DFT results

Crystal; Symmetry; System; Theory; Remark; Result; measured
CdO (110); F-43m, #216; 7.3 Å thick; DFT-PBE; -; ionization potential 5.7 eV; -
GaAlO3; R-3; (0001) surface, 13.4 Å film; WC; -; ionization potential 6.7 eV; -
zinc-blende CdS (110); F-43m, #216; 14.4 Å thick; DFT (LDA); -; calculated band gap 1.6 eV; bulk CdS (sphalerite, F-43m): band gap = 2.42 eV (298 K)
AlB2-type HfB2; P6/mmm, #191; neutral missing B atom (v_B), hafnium-rich, 24 atoms/cell; DFT-PBEsol; -; defect formation enthalpy ΔH_f 2.2 eV; -
Al5P3As2; -; (100) film, thickness ≈ 8 Å, indexed as {110} in the underlying cubic cell; DFT-PBE; -; calculated lowest direct bandgap 1.381 eV; -
NbTiN2 (11-20); P3m1, #156; 4.8 Å thick; DFT-r2SCAN; -; work function Φ 3.3 eV; -
SiGe; Pm, #6; Al at the Si position (Al_Si) (site 4 of 4), site fraction 1/16; optB88-vdW; doubtful: it includes the strain energy of another functional's geometry; substitution energy 0.2 eV; -
Al6AsPN4; Cm, #8; -; DFT-PBE; -; ΔE_f -1.0 eV per atom; -
Te6O11Br2; Cmcm, #63; -; r2SCAN+rVV10; doubtful: it includes the strain energy of another functional's geometry; ΔE_f -1.1 eV per atom; -
Bi2FeAlO6; R3, #146; Ru at the Fe position (Ru_Fe), site fraction 1/4; DFT-r2SCAN; "not the ground state; doubtful: it includes the strain energy of another functional's geometry"; substitution energy 2.7 eV; -
Sc6Se3Te2S4; -; sheet; PET-OMAD-S+D3(BJ) (machine-learned potential); doubtful: the cell and its end members may not have kept one structure; mixing energy relative to isostructural Sc2SeTe2 and Sc2SeS2 sheets 30.78 meV atom⁻¹; -
Nb2O5; Pmmn, #59; -; PBE0@PBE; -; calculated band gap 4.8 eV; Nb2O5 (phase not stated): band gap = 3.4 eV (n-type)